First-principles data

r²SCAN+rVV10 gives tin(IV) dichloride difluoride in #2 a formation energy per atom of -1.94 eV/atom.